Computed values

At the r2SCAN level, a strontium substitutional on calcium in CaGa4 (I4/mmm) (1 in every 9 substituted) shows an energy of substitution of -0.26 eV.

At the r2SCAN level, a (110)-cut slab of IrMoTaTi (film thickness ~9 Å) shows an E_vac − E_F of 4.64 eV.

At the PBEsol level, a hydrogen substitutional on nitrogen in CCrNNb (P4/mmm) (1 in every 8 substituted) shows an electronic density of states near the Fermi level (within about 0.4 eV) of 0.395 states/eV per atom, a total magnetic moment per cell of 0.000 μB and a largest local spin magnetic moment μ_spin of 2.140 μB.

At the HSE06 level, Ca6GaAu7 (P1) (far pair) shows an electronic density of states near the Fermi level (within about 0.4 eV) of 0.401 states/eV per atom.

According to BEEF-vdW, the (001) facet of Al2AuCu3 (I41/amd) (11.5 Å thick film) (remark: doubtful) has an electronic density of states near the Fermi level (within about 0.2 eV) of 0.387 states/eV per atom.

At the PBEsol level, AgMgSn (I4/mmm) shows a formation energy per atom of -0.14 eV atom⁻¹.

At the r2SCAN level, a lithium substitutional on copper in AuCu3 (P63/mmc) (1 in every 18 substituted) shows an electronic density of states near the Fermi level (within about 0.4 eV) of 0.307 states/eV per atom.

According to PBEsol, the (10-11) facet of Ag6Au7 (R-3m) (4.6 Å thick film) has a surface energy per unit area of 0.99 J/m2.